Simulation summary

According to r2SCAN meta-GGA, In-doped polar orthorhombic Hf0.5Zr0.5O2 (Pca2₁) with In on 18.8% of cation sites and charge-compensating vacancies on 4.69% of O sites (stress-free, one quasi-random Hf13Zr13In6O61 cell) (remark: not checked against measurements; the polar phase is strongly distorted; a more distorted form of the stress-free polar phase is lower) has an ε_∞ (mean) of 4.76. According to HSE06 hybrid DFT, F on O's site in amorphous InGaZnO4 (at an O site originally bonded to Zn at 1.91 Å, In at 2.16 Å, In at 2.16 Å, In at 2.29 Å) (remark: a learned potential made the glass; not checked against measurements; one site in one model; includes a lasting rearrangement of the glass) has a (+1/-1) level's depth below the conduction band minimum of -1.06 eV.